Calculations on the reaction Hf-O + H2O → Hf-OH + H-O of one molecule with one Hf-O bond in HfO2 (amorphous) (at one 2.21 Å bond picked as typical, with the attacked Hf bonded to 6 O, and the leaving O to 4 Hf at angles of 92°, 97° and 121° to the bond, with the molecule beside it, before it reacts) with r2SCAN+rVV10 (remark: a learned potential made the glass; other bonds change too) yield a QTAIM charge of the attacked Hf center of 2.63 e, an AIM charge on the departing oxygen atom of -1.34 e, a Bader charge of the oxygen from the molecule of -1.31 e and an AIM charge on the hydrogen atom being transferred of 0.63 e.